Computed values

Formula  Space group  Theory  Result
PdS2  No. 166  r2SCAN+rVV10  compression modulus 43 GPa
Pt2Al2GeO5(OH)  No. 156  r2SCAN+D4  mass density 8.41 g cm⁻³; N(E_F) 0.175 per eV per atom